At the r2SCAN+rVV10 level, Nb$_{3}$Si(100)/In$_{2}$O$_{3}$(100) shows an interface dipole potential of -1.18 eV.

At the r2SCAN+rVV10 level, the 197Au Mössbauer resonance in gold plutonium iodide AuPuI$_{6}$ (P-1) shows an Au Mössbauer ΔE$_{Q}$ of 1.41 mm/s, a principal component of the electric field gradient at the gold site of 13.3 ×10²¹ V/m² and an Au quadrupolar asymmetry parameter η$_{Q}$ of 0.04.

At the DFT (r2SCAN) level, Co$_{2}$Ir intermetallic (Cmcm) shows a principal component of the electric field gradient at the iridium site of -5.34 ×10²¹ V/m², an Ir quadrupolar asymmetry parameter η$_{Q}$ of 0.87, an Ir quadrupolar coupling magnitude of 105 MHz and a frequency of the uppermost Ir NQR line of 59.0 MHz.

At the DFT (r2SCAN) level, NiPt2 (I4/mmm) shows a CIE 1976 a* coordinate of -1.

At the DFT (r2SCAN) level, the 197Au Mössbauer resonance in Ti$_{2}$NiIr$_{2}$AuAl$_{2}$ (P-4m2) shows an Au Mössbauer ΔE$_{Q}$ of 1.00 mm/s, a principal component of the electric field gradient at the gold site of 9.45 ×10²¹ V/m² and an Au quadrupolar asymmetry parameter η$_{Q}$ of 0.00.

According to r2SCAN+rVV10, the 193Ir Mössbauer spectrum of IrI3 (R-3) has an Ir Mössbauer ΔE$_{Q}$ of 0.60 mm/s, a principal component of the electric field gradient at the iridium site of 3.90 ×10²¹ V/m² and an Ir quadrupolar asymmetry parameter η$_{Q}$ of 0.00.

According to DFT (r2SCAN), the sodium vanadium bromide NaV$_{2}$Br$_{8}$ (C2/m) has a magnon stiffness constant D of 182 meV Å² and an exchange stiffness constant A$_{ex}$ of 0.61 pJ/m.

At the r2SCAN with HSE06 band edges level, Ho on La's site in LaSeF (P63/mmc) (in the growth that favours it most) shows a formation energy ΔE$_{f}$ with the Fermi level at the center of the bandgap of 0.49 eV.